Relaxed structures from a DFT study of interstitial H at the As core of the Frank partial of vacancy type in GaAs (F-43m)

They can include metastable forms and reference structures, such as a clean host or a free molecule. Learned potentials proposed many of the starting structures, and made any amorphous part.

The defect in the dipole's cell (As308Ga308H, charge -2, net moment 1 μB), relaxed in r2SCAN:
617
Lattice="21.3215 -21.2769 -1.8854 20.0624 21.2769 1.9412 0 0 16.0337" pbc="T T T"
As 23.974 -11.876 0.048
Ga 26.295 -11.04 0.029
As 26.297 -8.581 0.032
Ga 28.544 -7.609 0.009
As 33.072 -7.451 0.034
Ga 7.873 -6.617 0.045
As 28.523 -5.201 0.022
As 14.824 -4.938 0.045
Ga 24.01 -4.54 0.04
As 7.927 -4.156 0.047
Ga 30.568 -3.87 0.033
As 35.284 -3.731 0.05
Ga 10.27 -3.48 0.019
Ga 3.365 -2.957 0.026
As 24.09 -2.106 0.038
Ga 29.541 -1.695 0.041
Ga 26.358 -1.232 0.023
As 3.516 -0.473 0.029
As 37.712 -0.352 0.048
As 19.108 -18.342 0.088
Ga 21.497 -17.582 0.09
As 21.586 -15.118 0.07
Ga 23.947 -14.342 0.058
Ga 16.947 -14.096 0.074
As 17.003 -11.632 0.066
Ga 19.349 -10.945 0.061
Ga 12.426 -10.38 0.064
As 19.38 -8.496 0.058
As 12.435 -7.924 0.063
Ga 21.703 -7.752 0.05
Ga 14.804 -7.368 0.05
Ga 35.273 -6.257 0.054
As 21.71 -5.308 0.051
Ga 17.172 -4.318 0.06
Ga 37.641 -2.849 0.055
As 17.216 -1.899 0.07
Ga 19.533 -1.172 0.06
Ga 8.439 0.152 0.077
Ga 12.559 -0.603 0.217
Ga 14.944 2.119 0.226
As 12.607 1.76 0.915
Ga 9.479 7.564 1.794
As 7.363 6.182 1.943
As 14.089 7.654 1.927
As 9.538 10.025 1.878
Ga 11.685 11.336 1.915
Ga 27.465 -14.292 2.038
As 27.478 -11.788 2.041
Ga 29.691 -10.623 2.017
As 29.765 -8.161 2.031
Ga 25.157 -7.763 2.038
Ga 31.893 -6.781 2.043
As 25.157 -5.311 2.04
Ga 27.419 -4.381 2.025
As 31.898 -4.272 2.037
As 4.498 -3.839 2.037
Ga 6.885 -3.162 2.043
Ga 34.056 -2.931 2.047
As 27.729 -1.949 2.028
Ga 22.979 -1.247 2.043
As 34.069 -0.3 2.039
Ga 4.791 0.309 2.039
Ga 38.958 0.454 2.046
Ga 31.88 0.999 2.03
As 22.99 1.18 2.045
Ga 25.301 1.95 2.034
As 4.97 2.813 2.011
As 32.159 3.481 2.02
Ga 7.385 3.604 2.018
Ga 34.543 4.036 2.021
As 25.304 4.359 2.024
As 18.538 4.527 2.046
Ga 27.649 4.927 2.021
Ga 20.825 5.305 2.028
As 34.653 6.522 2.009
As 27.726 7.361 2.005
As 20.846 7.745 1.995
Ga 30.104 7.87 2.006
Ga 23.16 8.483 1.998
Ga 16.331 8.583 1.966
As 30.125 10.325 1.997
As 23.19 10.926 1.983
As 16.306 11.027 1.951
Ga 25.53 11.613 1.988
Ga 18.611 11.867 1.966
As 25.57 14.059 1.978
As 18.639 14.324 1.955
Ga 20.979 15.106 1.966
As 21.051 17.565 1.957
As 22.678 -18.408 2.101
Ga 17.939 -17.489 2.091
As 25.121 -15.15 2.068
As 18.065 -15.009 2.076
Ga 20.427 -14.277 2.074
As 20.483 -11.813 2.063
As 13.545 -11.326 2.058
Ga 22.821 -11.045 2.054
Ga 15.898 -10.708 2.067
As 22.847 -8.586 2.05
As 15.919 -8.258 2.063
As 8.964 -7.565 2.052
Ga 18.267 -7.616 2.061
Ga 11.315 -6.957 2.058
As 18.289 -5.18 2.061
As 11.324 -4.492 2.062
Ga 20.604 -4.452 2.055
Ga 13.724 -4.105 2.07
As 20.673 -2.015 2.054
As 13.728 -1.712 2.102
Ga 16.089 -1.074 2.087
As 7.114 -0.654 2.063
As 16.259 1.319 2.098
Ga 18.521 2.096 2.066
Ga 13.989 5.257 2.127
As 11.568 4.741 2.528
As 12.749 1.5 3.415
As 10.851 6.879 3.674
Ga 12.894 8.278 3.911
As 12.892 10.713 3.926
As 15.149 14.252 3.945
As 17.506 17.601 3.948
As 19.975 20.877 3.941
Ga 26.282 -11.038 4.045
As 26.287 -8.577 4.047
As 12.454 -7.944 4.035
Ga 28.521 -7.578 4.028
As 33.077 -7.464 4.045
As 28.508 -5.179 4.037
Ga 24.014 -4.542 4.046
Ga 30.565 -3.868 4.039
As 35.283 -3.733 4.048
Ga 3.348 -2.962 4.03
As 24.093 -2.108 4.047
Ga 29.538 -1.694 4.023
Ga 26.363 -1.24 4.044
As 3.475 -0.478 4.009
As 37.709 -0.351 4.048
Ga 1.149 0.396 4
As 30.546 0.5 4.04
Ga 35.362 0.519 4.033
As 26.402 1.145 4.046
Ga 15.045 2.116 4.036
As 8.556 2.605 4.05
As 35.619 3.05 4.029
Ga 3.752 3.647 3.993
As 28.739 4.115 4.044
As 21.916 4.454 4.039
Ga 31.126 4.482 4.037
Ga 24.223 5.193 4.043
Ga 17.428 5.347 4.049
As 31.211 6.941 4.016
Ga 33.574 7.49 4.013
As 24.273 7.623 4.002
As 17.437 7.782 3.991
Ga 26.612 8.278 3.988
Ga 19.732 8.587 4
As 26.643 10.711 3.985
As 19.747 11.035 3.977
Ga 29.017 11.258 3.998
Ga 15.129 11.772 3.954
Ga 22.074 11.797 3.984
As 22.119 14.252 3.974
Ga 24.473 14.969 3.983
Ga 17.466 15.131 3.957
Ga 19.875 18.4 3.955
As 19.104 -18.341 4.1
Ga 21.493 -17.582 4.104
As 21.582 -15.118 4.083
Ga 23.941 -14.342 4.074
Ga 16.946 -14.104 4.078
As 23.965 -11.876 4.062
As 17.004 -11.639 4.067
Ga 19.35 -10.948 4.067
Ga 12.44 -10.392 4.054
As 19.383 -8.499 4.061
Ga 21.706 -7.755 4.056
Ga 14.816 -7.368 4.08
Ga 7.864 -6.635 4.057
Ga 35.275 -6.26 4.058
As 21.714 -5.31 4.054
As 14.843 -4.935 4.089
Ga 17.191 -4.325 4.074
As 7.905 -4.169 4.063
Ga 37.639 -2.848 4.061
As 17.253 -1.906 4.069
Ga 19.56 -1.166 4.058
Ga 12.705 -0.793 4.144
As 19.565 1.265 4.093
Ga 21.863 2.019 4.051
As 15.168 4.51 4.092
Ga 10.279 -3.648 4.158
Ga 8.233 0.097 4.155
Ga 11.032 3.1 4.259
As 10.347 -1.235 4.814
Ga 28.619 1.822 4.799
Ga 9.561 7.329 5.793
As 9.601 9.881 5.838
As 7.35 6.142 5.905
As 13.993 7.531 5.946
Ga 11.685 11.315 5.927
As 27.492 -11.805 6.038
Ga 29.721 -10.665 5.962
As 29.777 -8.186 6.007
Ga 31.894 -6.779 6.041
Ga 27.417 -4.374 6.046
As 31.897 -4.266 6.045
As 4.468 -3.853 6.041
As 27.746 -1.945 6.046
As 34.133 -0.331 6.048
Ga 4.659 0.331 6.028
Ga 31.942 0.877 6.04
Ga 25.229 1.911 6.04
As 4.951 2.816 5.999
As 32.156 3.416 6.029
Ga 7.38 3.591 6.022
Ga 34.528 4.025 6.031
As 25.345 4.341 6.029
Ga 27.674 5.06 6.025
Ga 20.808 5.292 6.044
As 34.651 6.512 6.018
As 27.712 7.458 6.012
As 20.857 7.735 6
Ga 30.107 7.888 6.014
Ga 16.246 8.518 5.986
Ga 23.169 8.481 6.004
As 30.134 10.338 6.005
As 23.189 10.922 5.99
As 16.282 10.982 5.965
Ga 25.534 11.587 5.996
Ga 18.589 11.844 5.977
As 25.565 14.038 5.989
As 18.626 14.307 5.965
Ga 20.968 15.096 5.973
As 21.038 17.558 5.965
As 22.687 -18.406 6.112
Ga 17.936 -17.486 6.101
As 25.138 -15.15 6.075
As 18.061 -15.006 6.088
Ga 20.423 -14.274 6.085
Ga 27.499 -14.315 6.05
As 20.48 -11.81 6.075
As 13.544 -11.327 6.066
Ga 22.816 -11.041 6.067
Ga 15.902 -10.732 6.073
As 22.843 -8.582 6.063
As 15.933 -8.29 6.068
Ga 25.153 -7.757 6.052
As 8.975 -7.575 6.061
Ga 18.274 -7.63 6.069
Ga 11.362 -7.096 6.063
As 25.156 -5.305 6.053
As 18.3 -5.196 6.07
As 11.413 -4.671 6.068
Ga 20.611 -4.462 6.062
Ga 13.748 -4.014 6.095
Ga 6.84 -3.174 6.062
Ga 34.074 -2.948 6.054
As 20.67 -2.027 6.063
As 13.852 -1.569 6.149
Ga 22.973 -1.258 6.052
Ga 16.201 -1.035 6.085
As 6.913 -0.65 6.088
Ga 38.949 0.454 6.057
As 22.95 1.169 6.051
As 16.061 1.369 6.139
Ga 18.391 2.108 6.083
As 18.509 4.536 6.073
Ga 13.894 5.081 6.079
As 12.106 3.446 6.391
Ga 28.619 1.823 7.274
As 10.374 -1.2 7.354
As 10.705 6.871 7.852
Ga 12.822 8.212 7.941
As 12.875 10.672 7.938
Ga 26.295 -11.04 8.048
As 26.296 -8.58 8.05
Ga 28.544 -7.609 8.027
As 28.522 -5.201 8.04
Ga 10.286 -3.634 7.974
Ga 3.347 -2.96 8.044
Ga 26.359 -1.232 8.041
As 3.463 -0.475 8.043
Ga 8.302 0.191 7.98
Ga 1.141 0.398 8.026
As 30.544 0.501 8.038
As 26.402 1.151 8.035
As 8.59 2.81 8.044
As 35.617 3.05 8.037
Ga 3.77 3.649 8.005
As 28.737 4.12 8.012
As 21.925 4.452 8.042
Ga 31.125 4.482 8.017
Ga 24.229 5.19 8.017
As 31.211 6.939 8.016
Ga 33.574 7.49 8.018
As 24.271 7.621 8.014
As 17.446 7.78 7.986
Ga 26.611 8.273 8.033
Ga 19.739 8.583 7.994
As 26.64 10.705 8.011
As 19.748 11.031 7.982
Ga 29.013 11.249 8.01
Ga 15.107 11.764 7.959
Ga 22.072 11.792 7.991
As 15.142 14.25 7.953
As 22.111 14.245 7.981
Ga 24.461 14.957 7.987
Ga 17.46 15.131 7.965
As 17.501 17.602 7.956
Ga 19.871 18.402 7.965
As 19.973 20.88 7.954
As 19.106 -18.341 8.107
Ga 21.495 -17.58 8.111
As 21.585 -15.116 8.089
Ga 23.946 -14.341 8.079
Ga 16.947 -14.099 8.092
As 23.973 -11.875 8.067
As 17.004 -11.635 8.085
Ga 19.35 -10.947 8.08
Ga 12.437 -10.421 8.08
As 19.382 -8.498 8.078
As 12.46 -7.979 8.076
Ga 21.704 -7.753 8.069
As 33.071 -7.451 8.052
Ga 14.823 -7.395 8.066
Ga 7.869 -6.638 8.062
Ga 35.273 -6.257 8.071
As 21.712 -5.308 8.07
As 14.859 -4.967 8.066
Ga 24.012 -4.54 8.058
Ga 17.2 -4.332 8.075
As 7.915 -4.17 8.056
Ga 30.567 -3.87 8.051
As 35.283 -3.731 8.067
Ga 37.639 -2.848 8.074
As 24.091 -2.106 8.058
As 17.268 -1.913 8.088
Ga 29.54 -1.696 8.058
Ga 19.572 -1.174 8.077
Ga 12.702 -0.604 8.122
As 37.71 -0.351 8.068
Ga 35.362 0.518 8.063
As 19.575 1.258 8.054
Ga 21.869 2.017 8.057
As 15.112 4.52 8.12
Ga 17.385 5.348 8.082
Ga 14.956 2.114 8.237
Ga 10.708 4.367 8.157
As 12.606 1.731 8.896
Ga 9.476 7.566 9.815
As 14.088 7.655 9.942
As 9.537 10.026 9.896
Ga 11.685 11.337 9.933
Ga 29.691 -10.624 10.036
As 29.765 -8.161 10.049
Ga 11.329 -7.013 10.046
As 11.354 -4.564 10.027
Ga 27.418 -4.381 10.044
As 4.492 -3.844 10.046
As 27.728 -1.949 10.048
As 7.072 -0.655 10.02
Ga 4.761 0.312 10.02
Ga 31.88 0.999 10.048
As 4.964 2.813 10.023
As 32.158 3.48 10.038
Ga 7.383 3.598 10.034
Ga 34.543 4.035 10.04
As 25.303 4.357 10.041
Ga 27.648 4.924 10.037
Ga 20.826 5.304 10.044
As 7.363 6.177 9.956
As 34.653 6.521 10.028
As 27.725 7.357 10.021
As 20.846 7.744 10.012
Ga 30.102 7.864 10.023
Ga 23.159 8.48 10.014
Ga 16.331 8.583 9.982
As 30.126 10.317 10.014
As 23.188 10.923 10
As 16.305 11.027 9.967
Ga 25.528 11.605 10.005
Ga 18.609 11.865 9.982
As 25.565 14.05 9.994
As 18.634 14.322 9.972
Ga 20.974 15.103 9.982
As 21.039 17.562 9.974
As 22.684 -18.409 10.119
Ga 17.939 -17.488 10.11
As 25.124 -15.153 10.086
As 18.065 -15.009 10.097
Ga 20.427 -14.276 10.094
Ga 27.468 -14.298 10.057
As 20.483 -11.812 10.084
As 27.48 -11.792 10.058
As 13.547 -11.333 10.087
Ga 22.821 -11.044 10.073
Ga 15.899 -10.712 10.088
As 22.846 -8.585 10.07
As 15.923 -8.263 10.09
Ga 25.156 -7.762 10.057
As 8.963 -7.574 10.07
Ga 18.269 -7.619 10.082
Ga 31.893 -6.781 10.061
As 25.157 -5.31 10.059
As 18.293 -5.183 10.089
Ga 20.607 -4.452 10.077
As 31.898 -4.273 10.055
Ga 13.747 -4.121 10.071
Ga 6.877 -3.17 10.06
Ga 34.056 -2.931 10.065
As 20.679 -2.015 10.084
As 13.768 -1.727 10.064
Ga 22.983 -1.248 10.067
Ga 16.12 -1.083 10.079
As 34.07 -0.299 10.058
Ga 38.954 0.455 10.07
As 22.99 1.18 10.064
As 16.266 1.315 10.109
Ga 25.301 1.949 10.051
Ga 18.526 2.095 10.079
As 18.541 4.526 10.063
Ga 13.99 5.258 10.146
H 10.346 -1.241 10.31
As 11.569 4.745 10.548
As 12.781 1.51 11.407
As 10.85 6.88 11.693
As 10.335 -1.255 11.842
Ga 12.894 8.278 11.927
As 12.892 10.713 11.943
Ga 28.521 -7.578 12.046
Ga 3.359 -2.96 12.049
Ga 29.538 -1.694 12.04
As 3.503 -0.477 12.028
Ga 1.169 0.393 12.021
Ga 15.06 2.128 12.049
As 35.619 3.051 12.048
Ga 3.759 3.643 12.015
As 31.211 6.94 12.034
Ga 33.575 7.486 12.036
As 24.271 7.62 12.019
As 17.439 7.786 12.007
Ga 26.61 8.273 12.004
Ga 19.733 8.588 12.017
As 26.64 10.705 12.002
As 19.747 11.036 11.994
Ga 29.014 11.25 12.014
Ga 15.129 11.773 11.971
Ga 22.073 11.796 12.001
As 15.149 14.252 11.962
As 22.115 14.25 11.989
Ga 24.468 14.964 11.998
Ga 17.466 15.131 11.975
As 17.504 17.601 11.966
Ga 19.873 18.4 11.976
As 19.969 20.877 11.969
As 19.109 -18.342 12.117
Ga 21.499 -17.585 12.122
As 21.585 -15.12 12.101
Ga 23.944 -14.345 12.092
Ga 16.946 -14.102 12.098
As 23.967 -11.878 12.08
As 17.002 -11.637 12.09
Ga 26.283 -11.04 12.062
Ga 19.349 -10.947 12.088
Ga 12.436 -10.381 12.078
As 26.288 -8.578 12.064
As 19.381 -8.497 12.085
As 12.445 -7.93 12.063
Ga 21.705 -7.754 12.076
As 33.078 -7.465 12.063
Ga 14.808 -7.359 12.098
Ga 7.851 -6.646 12.076
Ga 35.275 -6.26 12.076
As 21.712 -5.31 12.078
As 28.509 -5.18 12.055
As 14.829 -4.924 12.116
Ga 24.013 -4.542 12.066
Ga 17.178 -4.319 12.093
As 7.888 -4.186 12.078
Ga 30.565 -3.868 12.057
Ga 10.262 -3.693 12.069
As 35.284 -3.733 12.066
Ga 37.64 -2.849 12.08
As 24.091 -2.108 12.071
As 17.231 -1.901 12.095
Ga 19.543 -1.166 12.081
Ga 26.362 -1.24 12.064
Ga 12.731 -0.795 12.089
As 37.711 -0.351 12.071
Ga 8.215 0.102 12.097
As 30.544 0.5 12.058
Ga 35.362 0.52 12.054
As 26.401 1.145 12.065
As 19.56 1.265 12.112
Ga 21.858 2.017 12.069
As 8.559 2.605 12.057
As 28.737 4.114 12.061
As 15.177 4.519 12.108
As 21.915 4.452 12.056
Ga 31.125 4.482 12.055
Ga 24.221 5.19 12.06
Ga 17.435 5.353 12.066
Ga 11.042 3.084 12.264
Ga 28.617 1.822 12.817
Ga 9.562 7.327 13.816
As 7.356 6.137 13.923
As 9.603 9.879 13.856
Ga 11.686 11.314 13.946
Ga 29.721 -10.666 13.978
As 29.778 -8.186 14.024
Ga 4.742 0.309 14.039
As 4.967 2.806 14.015
As 32.156 3.416 14.047
Ga 7.393 3.581 14.045
As 25.343 4.341 14.047
Ga 27.673 5.06 14.043
As 34.65 6.514 14.041
As 13.993 7.529 13.962
As 27.711 7.458 14.029
As 20.855 7.733 14.017
Ga 30.106 7.89 14.031
Ga 16.246 8.518 14.002
Ga 23.166 8.478 14.022
As 30.132 10.34 14.023
As 23.185 10.918 14.007
As 16.282 10.983 13.982
Ga 25.529 11.581 14.013
Ga 18.59 11.846 13.995
As 25.555 14.029 14.004
As 18.628 14.309 13.982
Ga 20.97 15.098 13.991
As 21.045 17.559 13.981
As 22.697 -18.409 14.129
Ga 17.937 -17.487 14.117
As 25.142 -15.155 14.092
As 18.062 -15.007 14.105
Ga 20.424 -14.275 14.101
Ga 27.502 -14.317 14.066
As 20.481 -11.811 14.092
As 27.493 -11.806 14.054
As 13.537 -11.312 14.091
Ga 22.817 -11.042 14.083
Ga 15.897 -10.72 14.093
As 22.844 -8.583 14.08
As 15.921 -8.277 14.09
Ga 25.154 -7.758 14.068
As 8.974 -7.564 14.079
Ga 18.265 -7.621 14.089
Ga 11.348 -7.011 14.074
Ga 31.894 -6.779 14.058
As 25.157 -5.306 14.07
As 18.285 -5.188 14.093
As 11.356 -4.576 14.092
Ga 20.599 -4.459 14.082
Ga 27.418 -4.374 14.063
As 31.898 -4.266 14.062
Ga 13.702 -3.97 14.103
As 4.492 -3.842 14.056
Ga 6.872 -3.146 14.088
Ga 34.074 -2.948 14.071
As 20.653 -2.024 14.086
As 27.747 -1.945 14.064
Ga 22.961 -1.258 14.073
Ga 16.114 -1.039 14.094
As 7.025 -0.631 14.13
As 34.132 -0.331 14.066
Ga 38.961 0.453 14.077
Ga 31.941 0.878 14.058
As 22.945 1.17 14.07
Ga 25.226 1.911 14.058
Ga 18.378 2.105 14.101
Ga 34.528 4.027 14.05
As 18.507 4.533 14.09
Ga 13.894 5.078 14.095
Ga 20.806 5.29 14.062
As 13.748 -1.528 14.191
As 16.047 1.369 14.158
As 12.114 3.432 14.401
Ga 28.618 1.824 15.292
As 10.376 -1.149 15.4
As 10.708 6.851 15.869
Ga 1.179 0.393 16.042
Ga 3.781 3.641 16.019
As 28.737 4.121 16.03
Ga 31.125 4.484 16.034
Ga 24.228 5.191 16.034
As 31.21 6.943 16.034
Ga 33.571 7.501 16.039
As 24.271 7.622 16.032
As 17.448 7.783 16.002
Ga 12.82 8.202 15.957
Ga 19.74 8.586 16.011
As 12.875 10.666 15.955
As 26.642 10.71 16.029
As 19.751 11.034 15.999
Ga 29.014 11.261 16.027
Ga 15.106 11.761 15.977
Ga 22.075 11.797 16.008
As 15.142 14.248 15.971
As 22.117 14.251 15.998
Ga 24.469 14.968 16.004
Ga 17.462 15.13 15.982
As 17.507 17.602 15.973
Ga 19.88 18.402 15.983
As 19.991 20.879 15.975
As 30.543 0.501 16.056
Ga 35.363 0.518 16.078
As 26.401 1.151 16.052
As 19.566 1.26 16.073
Ga 21.863 2.016 16.074
As 8.595 2.804 16.078
As 35.619 3.05 16.054
As 15.114 4.524 16.136
As 21.924 4.451 16.06
Ga 17.385 5.352 16.098
Ga 26.611 8.277 16.05
Ga 10.709 4.331 16.173
